aluminum nitride, Al monovacancy, total magnetic moment 2 μB for q = -1 and 1 μB for q = -2 by DD-r²SCAN (remark: such values missed their lab check) -> vertical emission energy for radiative electron capture at charge state -1 2.85 eV, vertical optical ionization energy, electron to the conduction band, initial charge state -2 4.48 eV, vertical photoluminescence energy for hole capture at charge -2 2.17 eV, vertical hole photoionization energy of the defect in charge state -1 3.79 eV